First-principles data

When monoclinic ordered InP₀.₅As₀.₂₅Sb₀.₂₅ (Cm, no. 8) is calculated with GFN1-xTB (tight binding), the min. optical phonon freq. at Γ (imag. as negative) is -30.86 cm⁻¹.